DFT results

compound	symmetry	system	functional	remark	result	measured
BaTiSn2O6	P4mm	-	HSE06 hybrid DFT	doubtful	hole conductivity effective mass (directional harmonic mean) 0.802 mₑ	-
Sn2BiSbTe5	P1	P1 order with 67% unlike pairs	PET-OMat-S (machine-learned potential)	-	E_f -0.2 eV/atom	-
Ir2CdGa	Fm-3m	-	DFT (PBEsol)	-	lowest zone-center optical phonon frequency (negative if imaginary) 123.1 cm-1	-
La2Pt8NiPd	P6/mmm	-1% biaxial strain in the (10-10) plane	PET-OMAD-S (machine-learned potential)	-	strain energy per atom 3.138 meV/atom; mean biaxial stress (tension positive) -2.825 GPa	-
H6SeSBr2	R3m	+1% biaxial strain in the (0001) plane, other dimensions held	TASK	-	calculated energy band gap 5.6 eV	-
CaCu4In	F-43m	+3% biaxial strain in the (110) plane, other dimensions held	r2SCAN meta-GGA	-	average DOS within approximately ±0.2 eV of the Fermi level 0.446 states/eV per atom; strain energy per atom 16.64 meV/atom; mean biaxial stress (tension positive) 5.513 GPa	-
hcp Al	P63/mmc	+1.6% uniaxial strain along [0001]	HSE06 hybrid DFT	-	average DOS within approximately ±0.2 eV of the Fermi level 0.366 states/eV per atom; average Fermi velocity 16.99 10⁵ m/s	-
C16H48Ge4Tl2P2	P-1	-	r2SCAN+D3(BJ)	doubtful: the cell isn't fully relaxed	E_f -0.1 eV/atom	-
MgIr2Si2	Pmmn	-	r2SCAN meta-GGA	-	mass per unit volume 10.07 g/cm^3; average nearest-neighbor distance 2.436 Å; lattice parameter a 3.855 Å; unit cell dimension b 4.231 Å; unit-cell edge length c 9.400 Å; mean distance between the Si site and its first-shell neighbors 2.704 Å	-
PtPd2Ni6	C2/m	on the lattice of PtPd2Cu6	r2SCAN meta-GGA	-	net spin moment 0.7 μ_B/atom	-
Sc4NiIn3	P4/mmm	no spin	DFT-LDA	doubtful: it includes the strain energy of another functional's geometry	energy with respect to the ferromagnetically initialized state -6.63 meV per Ni atom	-
Al2Se3	Pna21	+0.8% uniaxial strain along [100]	HSE06 hybrid DFT	-	calculated energy band gap 1.8 eV	unstrained Al2Se3 (α): band gap = 3.1 eV